Computed values

At the transition-state theory on r2SCAN+rVV10 (no better than guessing on published processes) level, the initial uptake of tetrakis(tert-butoxo)hafnium after the inhibitor butanal (100 Pa; a full layer wherever it stays) on clean Ru(0001) vs. amorphous HfO2 with 6.7 OH/nm² (precursor gas at 10 Pa) (remark: this method missed its lab check on sticking probabilities; first steps on ideal surfaces, not a film's selectivity; one patch of a glass that a learned potential made; this approach missed its lab check on selectivity; uptake on HfO2 is rough; uptake on Ru(0001) may be too high) shows a log10 uptake rate on Ru(0001) minus log10 uptake rate on HfO2 at 150 °C of -17.0, a log10 uptake rate on Ru(0001) minus log10 uptake rate on HfO2 at 250 °C of -15.6 and a log10 uptake rate on Ru(0001) minus log10 uptake rate on HfO2 at 350 °C of -14.6.